Simulation summary

Fe8SbAs2P [Imm2]
functional: DFT (r2SCAN)
remark: doubtful
max. Γ phonon freq. (computed cell): 317.0 cm^-1
mixing energy relative to Fe4SbAs and Fe4AsP in the Imma structure: 28.99 meV/atom

grossite calcium dialuminate
functional: DFT (r2SCAN)
max. Γ phonon freq. (computed cell): 945.2 cm^-1

Rb2HOCl [P21/m]
functional: r²SCAN+D3(BJ)-ATM
max. Γ phonon freq. (computed cell): 3774 cm^-1

CdLi2SiS2Te2 [Fmm2]
functional: DFT (r2SCAN)
max. Γ phonon freq. (computed cell): 468.0 cm^-1

Zn3CdTe4 [Pmm2]
functional: MACE-MPA-0 (machine-learned potential)
max. Γ phonon freq. (computed cell): 172.1 cm^-1

BaSnO3 [Imma]
functional: DFT-PBEsol
remark: doubtful: the cell's symmetry or starting geometry may have kept it from a lower structure
max. Γ phonon freq. (computed cell): 742.9 cm^-1

TlYSe2 [R-3m]
functional: SevenNet-l3i5 (machine-learned potential)
max. Γ phonon freq. (computed cell): 168.8 cm^-1

ZnCdBeS3 [Cm]
functional: DFT-PBEsol
max. Γ phonon freq. (computed cell): 591.6 cm^-1

PbGe3Sn2S2Se4 [Amm2]
functional: SevenNet-0 (machine-learned potential)
max. Γ phonon freq. (computed cell): 231.1 cm^-1

Hf2Nb3Mo [Cmmm]
functional: SevenNet-0 (machine-learned potential)
max. Γ phonon freq. (computed cell): 144.3 cm^-1
mixing energy relative to Hf5Mo and Nb5Mo in the Cmmm structure: 52.31 meV/atom

Au3LiNa2C6 [R32]
functional: DFT (r2SCAN)
max. Γ phonon freq. (computed cell): 2027 cm^-1
mixing energy relative to LiAuC2 and NaAuC2 in the P-6m2 structure: 1.802 meV/atom

Ga3AlSb4 [P-43m]
functional: DFT-PBEsol
max. Γ phonon freq. (computed cell): 312.3 cm^-1
mixing energy relative to GaSb and AlSb in the F-43m structure: 3.061 meV/atom

NaK2I2Br [Immm]
functional: DFT (r2SCAN)
max. Γ phonon freq. (computed cell): 139.4 cm^-1

AuCu3F8 [C2/m]
functional: r²SCAN+D3(BJ)
remark: not the ground state
max. Γ phonon freq. (computed cell): 545.6 cm^-1
maximum local spin moment: 0.781 μB
mixing energy relative to AuF2 and CuF2 in the Cmce structure: 7.136 meV/atom

Si4Sn3Ge [P1]
functional: HSEsol
max. Γ phonon freq. (computed cell): 495.3 cm^-1
mixing energy relative to SiGe and SiSn in the C2/c structure: 14.86 meV/atom

Hg4SeS3 [P-43m]
functional: DFT (r2SCAN)
max. Γ phonon freq. (computed cell): 257.7 cm^-1
mixing energy relative to HgSe and HgS in the F-43m structure: 3.802 meV/atom

beryllium oxide [F-43m]
functional: DFT (LDA)
max. Γ phonon freq. (computed cell): 934.5 cm^-1

hafnium tetrabromide [P2/c]
functional: DFT (LDA)
max. Γ phonon freq. (computed cell): 261.1 cm^-1

NiCoFeMn [I-4m2]
functional: MEAM (force field)
max. Γ phonon freq. (computed cell): 287.2 cm^-1
mixing energy relative to Mn2CoNi and Fe2CoNi in the I-4m2 structure: -7.979 meV/atom

ZnNiRhAl [Imm2]
functional: MACE-MPA-0 (machine-learned potential)
max. Γ phonon freq. (computed cell): 293.7 cm^-1

AlGa2PAs2 [I-4m2]
functional: hybrid DFT (HSE06)
max. Γ phonon freq. (computed cell): 397.8 cm^-1

ZrHfBr8 [P2]
functional: HSE06+D3
max. Γ phonon freq. (computed cell): 285.2 cm^-1
mixing energy relative to ZrBr4 and HfBr4 in the P2/c structure: 0.106 meV/atom

GaS2 [P1]
functional: hybrid DFT (HSE06)
remark: doubtful
max. Γ phonon freq. (computed cell): 517.7 cm^-1

silicon mononitride [Pnnm]
functional: DFT (r2SCAN)
max. Γ phonon freq. (computed cell): 1013 cm^-1

AgPbBrCl2 [Pm]
functional: PET-MAD-S 1.6 (machine-learned potential)
max. Γ phonon freq. (computed cell): 209.3 cm^-1
mixing energy relative to AgPbBr3 and AgPbCl3 in the Pm structure: -0.918 meV/atom

B2AsP [Pmc21]
functional: DFT-PBEsol
max. Γ phonon freq. (computed cell): 784.0 cm^-1
mixing energy relative to BP and BAs in the P63mc structure: 7.674 meV/atom

θ-manganese mononitride [I4/mmm], uniaxial strain ∥ [110]: -3%
functional: MACE-MPA-0 (machine-learned potential)
remark: doubtful
max. Γ phonon freq. (computed cell): 371.9 cm^-1
elastic strain energy: 4.196 meV/atom
applied uniaxial stress (σ > 0 for tension): -5.207 GPa

BiK2Cs [Immm]
functional: DFT (r2SCAN)
remark: doubtful: the cells may differ in a second way, such as a distortion that only some of them made, so their differences needn't come from the stated change
max. Γ phonon freq. (computed cell): 122.0 cm^-1

SnHf3O8 [I-42m]
functional: DFT (r2SCAN)
max. Γ phonon freq. (computed cell): 727.6 cm^-1

LiNbO3-type zinc metagermanate
functional: HISS
max. Γ phonon freq. (computed cell): 810.6 cm^-1

HZO [Pmn21]
functional: DFT (r2SCAN)
max. Γ phonon freq. (computed cell): 698.5 cm^-1
mixing energy relative to HfO2 and ZrO2 in the Pnma structure: 0.415 meV/atom

Zr2O [P-3m1]
functional: SevenNet-0 (machine-learned potential)
max. Γ phonon freq. (computed cell): 343.0 cm^-1